formula & space group & functional & result \\
\hline
Ca$_4$ScAg$_5$ & P4/mmm, no. 123 & r²SCAN & average volume of calcium atoms by Bader partitioning 15.0 Å³; average volume of scandium atoms by Bader partitioning 12.7 Å³; average volume of silver atoms by Bader partitioning 33.2 Å³ \\
RbLiFeBr$_4$ & I-4, no. 82 & r²SCAN+U+rVV10 & average volume of rubidium atoms by Bader partitioning 29.4 Å³; average volume of lithium atoms by Bader partitioning 3.8 Å³; average volume of iron atoms by Bader partitioning 15.3 Å³; average volume of bromine atoms by Bader partitioning 43.5 Å³ \\
NaSrTaS$_4$ & P2$_1$/m, no. 11 & r²SCAN+rVV10 & average volume of sodium atoms by Bader partitioning 9.8 Å³; average volume of strontium atoms by Bader partitioning 19.2 Å³; average volume of tantalum atoms by Bader partitioning 14.1 Å³; average volume of sulfur atoms by Bader partitioning 33.5 Å³ \\
Li$_3$Sc$_3$TiSe$_8$ & R-3m, no. 166 & r²SCAN & average volume of lithium atoms by Bader partitioning 3.9 Å³; average volume of scandium atoms by Bader partitioning 10.6 Å³; average volume of titanium atoms by Bader partitioning 9.8 Å³; average volume of selenium atoms by Bader partitioning 33.7 Å³ \\